PBEsol gives the band of the bend of OH bonded to Si (mixed with the motion of the slab's own bonds; the 3rd highest in wavenumber of 3 such; 2 modes per cell) at the reacting site after the step O-H* + O-MoOCl3* → (O)2MoOCl2* + HCl (earlier: MoOCl4 binds at O-H and loses Cl as HCl) on a-SiO2 with 4.1 surface OH sites per nm² (simulation cell of 1.5 nm²) (remark: not checked against measurements; one small patch, and a learned potential made the glass; another conformer than in r2SCAN+rVV10; the product may have lower forms; rough, from few k-points) an integrated IR absorption intensity per cell, summed over both in-plane polarisations of 890 km/mol.